Au6Zn6Ga [P6/mmm] | r2SCAN | mean Bader charge (Au) -0.54 e | mean Bader charge (Zn) 0.45 e | mean Bader charge (Ga) 0.52 e
Sr3Au4Sb4 [Immm] | r2SCAN+rVV10 | mean Bader charge (Sr) 1.47 e | mean Bader charge (Au) -0.88 e | mean Bader charge (Sb) -0.23 e
V3MoGa2C2 [P3m1] | r2SCAN | mean Bader charge (V) 1.22 e | mean Bader charge (Mo) 0.82 e | mean Bader charge (Ga) -0.54 e | mean Bader charge (C) -1.71 e
K2BaZn2Se4 [C2/m] | r2SCAN+rVV10 | mean Bader charge (K) 0.82 e | mean Bader charge (Ba) 1.42 e | mean Bader charge (Zn) 0.75 e | mean Bader charge (Se) -1.14 e